Simulation summary

According to r2SCAN+U, FeVSbO₆ (space group P4₂nm) has a rms displacement along one axis at 298 K (Fe) of 0.063 Å, a rms displacement along one axis at 298 K (V) of 0.058 Å, a rms displacement along one axis at 298 K (Sb) of 0.051 Å and a rms displacement along one axis at 298 K (O) of 0.069 Å.